Calculations on the reaction Si-Si + HCl → Si-Cl + H-Si of one molecule with one Si-Si bond in a-SiOₓ (x = 1.5, Si₄₄O₆₆ model) (one site selected for a low-lying transition state, d(Si–Si) = 2.3 Å, attacked Si with 2 O and 2 Si neighbors, leaving Si with 3 O and 1 Si, ∠ at the latter = 107°, 108° and 116° from this bond) with rev-vdW-DF2 on r2SCAN+rVV10 geometries (remark: not checked against measurements; the glass is a bond-switching model) yield an energy of the pre-reaction complex relative to the gas-phase molecule and the bare glass of -0.36 eV.
With rev-vdW-DF2 on r2SCAN+rVV10 geometries, we obtain for the reaction Si-H + H2 → Si-H + H2 of one molecule with one Si-H bond in hydrogenated amorphous silicon carbonitride (SiCN:H) with 21% H (modelled as Si46N32C26H28) (at one 1.46 Å bond picked as typical, with the attacked Si bonded to 1 H and 3 N, and the leaving H to 1 Si) (remark: not checked against measurements; the glass is a bond-switching model; this glass's gap and easiest reactions may be those of defects) an energy of the pre-reaction complex relative to the gas-phase molecule and the bare glass of 0.14 eV.
Calculations on the reaction Si-N + HBr → Si-Br + H-N of one molecule with one Si-N bond in amorphous-phase Si₄O₅N₂ (single representative site, d(Si–N) = 1.73 Å, attacked Si coordination: 2 O + 2 N, leaving N coordination: 3 Si, ∠Si–N–Si = 123° and 125° to the breaking bond) with rev-vdW-DF2 on r2SCAN+rVV10 geometries (remark: not checked against measurements; a learned potential made the glass) yield an energy of the pre-reaction complex relative to the gas-phase molecule and the bare glass of 0.93 eV.
With PBE0-D3(BJ) on r2SCAN+rVV10 geometries, we obtain for the reaction In-O + H2 → In-H + H-O of one molecule with one In-O bond in amorphous InGaZnO4 (at one 2.19 Å bond picked as typical, with the attacked In bonded to 6 O, and the leaving O to 4 In at angles of 108°, 112° and 139° to the bond) (remark: not checked against measurements; a learned potential made the glass; the search is unsure in glasses with a metal) an energy of the pre-reaction complex relative to the gas-phase molecule and the bare glass of 0.66 eV.